pristine W(110), C atom (in C2H5; bonded to 3 H and C, and to W of the surface) of reacted GaEt3 (split into C4H10Ga (on W) and C2H5 (on W)), coverage = 0.88/nm2 by RPBE ΔSCF on r2SCAN+rVV10 geometries (remark: its lab check passed, but had no case like this; other products may be lower) => C 1s core-electron binding energy (CEBE) from E_F on a scale anchored to one measured line 285.29 eV
SiGe (F-43m) with C on 6.25% of the Ge sites (1.5×10²¹ cm⁻³), ordered alloy, periodic array of neutral dopants, at the undoped r2SCAN lattice, no spin-orbit coupling by LAK on r2SCAN geometries (remark: not checked against measurements) => zone-folding-corrected conduction-band group velocity relative to the undoped band's, at the Fermi level that one electron per dopant would give 0.95, spectral weight retained by the unfolded CB at the energy that one electron per dopant would fill it to 85 %, C-derived fraction of the conduction band (CB) at the nominal Fermi level for one electron per impurity 3.4 %, projection of the pristine host conduction band onto the atom the dopant replaces, at the Fermi energy assuming one electron per dopant 3.3 %
amorphous InZnO_x (In/Zn = 1/1), In atom (bonded to 6 O at 2.05 to 2.26 Å), pristine, quenched model 4 by LAK on r2SCAN geometries (remark: such values missed their lab check, which had only other elements; a learned potential made the glass) => quadrupole coupling constant C_Q of ¹¹⁵In -194 MHz
the gas-phase dissociative ionization e⁻ + ZnH(NHtBu) → ZnH + NHtBu⁺ (rearranged) + 2 e⁻ by PBE0-D3(BJ)//ωB97X-D3(BJ) (remark: not checked against measurements) => 0 K thermochemical threshold energy 8.14 eV
Ni2Al3 [P-3m1], Ni on Al's site, site of multiplicity 2 and symmetry 3m. by DFT (r2SCAN) => ΔV_rel, 135-site supercell -3.5 Å³, QTAIM charge of the Ni antisite atom -0.55 e
bare (100) face of TiN, N atom (bonded to N and 2 Ti of the surface) of reacted NF3 (split into N (on N and Ti) and 3 × F (on Ti)), coverage = 0.86/nm2 by r2SCAN+rVV10 (remark: other products may be lower) => N–N bond distance to the substrate surface 1.40 Å, interatomic distance of the N-Ti bond (adsorbate to substrate) 1.99 Å, perpendicular height above the outermost heavy atom of the adsorbate-free substrate 1.1 Å
rearranged amorphous Si3N4 with NH2 and NH groups, recoil ejection of NH2 from the surface, single trajectory, recoil energy 6.206 eV, whole NH2 group kicked along the outward surface normal, 1 N–Si bond to the surface, group's N atom 0.75 Å below the topmost atom, 1.16 nm² cell, 0 K by r2SCAN molecular dynamics (remark: a learned potential made the glass) => maximum slab-atom displacement d_max as the NH2 clears the surface 0.28 Å
α-MoSi2, r2SCAN-optimized geometry by hybrid DFT (HSE06) => specific Sharvin conductance, (001) plane 0.0920 ×10¹⁵ S/m², specific Sharvin conductance, (100) plane 0.0913 ×10¹⁵ S/m², specific Sharvin conductance, (110) plane 0.0961 ×10¹⁵ S/m², specific Sharvin conductance, (101) plane 0.103 ×10¹⁵ S/m², specific Sharvin conductance, (111) plane 0.101 ×10¹⁵ S/m²